First-principles data

We ran PET-OMat-S (machine-learned potential) on Ge₇C [Cm] and found that its incompressibility is 68 GPa.